DFT results

NiPtAg₂O₄ in P2/m, uniaxial strain ∥ [010]: +1.5%; GGA-PBEsol; lowest q = 0 optical phonon frequency ν_opt (minus sign if imaginary) 14.67 cm^-1
KPbIrH6 in P3m1; DD-r²SCANH; theoretical Eg^dir 3.796 eV
LiNbSeO6 in R3; HSE; theoretical electronic band gap 3.19 eV
Mg₂C₃ in C2/m, (100)-plane biaxial strain: +1.5%; LDA; theoretical Eg^dir 2.185 eV
Zr₄C₂AsSe in P-6m2; GGA-PBEsol; atomic volume 16.0 Å³/atom
TiRuFeGe in F-43m; revTPSS; atomic volume 12.7 Å³/atom
BeCd₃Se₂Te₂ in Fmm2; PBEsol+D3(BJ); orientationally averaged effective hole mass (harmonic average) 0.211 mₑ
Li2O in Pnma, -0.8% uniaxial strain along [100]; GGA-PBEsol; strain energy Es 0.375 meV per atom; stress along the uniaxial loading direction (positive for tension) -1.439 GPa